Computed values

crystal, space group, theory, remark, formation energy per atom [eV per atom]
MgCd4Se2Te3, No. 160, r2SCAN meta-GGA, -, -0.72
ordered NiSn0.25Si0.75, No. 35, OFR2, -, -0.21
Y3HfN4, No. 65, GGA-PBEsol, -, -1.95
Ba2ScMoO6, No. 225, DFT-LDA, doubtful: it includes the strain energy of another functional's geometry, -3.23
MnFe2PtNi2, No. 10, r2SCAN meta-GGA, doubtful: it includes the strain energy of another functional's geometry, -0.19
NbSeS, No. 156, MS0, doubtful: it includes the strain energy of another functional's geometry, -0.90
MgAg2SiTe3S, No. 1, HSE06 hybrid DFT, -, -0.47
Ta2CrRu, No. 225, rSCAN, -, -0.26
Mn4CuAgGa2, No. 6, HSE06 hybrid DFT, "doubtful: the run may have ended in a false, metastable or unconverged electronic or spin state", 1.05
CoMnS3, No. 11, r2SCAN meta-GGA, doubtful: it includes the strain energy of another functional's geometry, -0.60
VCo2Ge, No. 225, GGA-PBEsol, -, -0.28
RuNi8, No. 139, MACE-MPA-0 (machine-learned potential), -, 0.04
HfWSiGe, No. 11, PBEsol+SOC, doubtful: it includes the strain energy of another functional's geometry, -0.28
La3Al15Ge5O37, No. 9, GGA-PBEsol, doubtful: the cell isn't fully relaxed, -2.70
Hf2ZrCo3, No. 123, GGA-PBEsol, -, -0.38
Ta3NbW2Cu2, Pmm2, DFT-LDA, doubtful: it includes the strain energy of another functional's geometry, 0.06
MgZr2ScRu2, I4mm, r2SCAN meta-GGA, -, -0.47
Zn2Ga3AlIn2, Immm, vdW-DF-cx, doubtful: it includes the strain energy of another functional's geometry, 0.09
Tl2RuCl2Br4, No. 12, N12, doubtful: it includes the strain energy of another functional's geometry, -0.59
Mo2Al3, No. 139, MACE-MPA-0 (machine-learned potential), -, -0.10
Sn4C3O, No. 166, DFT-LDA, doubtful: it includes the strain energy of another functional's geometry, 0.63
Mo3CrN4, R-3m, SCAN+rVV10, doubtful: it includes the strain energy of another functional's geometry, -0.40
K3Rb2AuO2Te, No. 115, GGA-PBEsol, -, -1.05
IrSb, No. 216, TM, -, 0.41